DFT results

With SevenNet-l3i5 (machine-learned potential), we obtain for tetragonal Ru2PtAgAl (I4mm) (remark: without LO-TO splitting) a highest Γ-point phonon frequency of 332 cm-1.

Calculations on a freestanding sheet of SnPtS2Se2 (+0.8% equibiaxial in-plane strain) with GGA-PBE yield a valence band maximum below the vacuum level of 5.6 eV.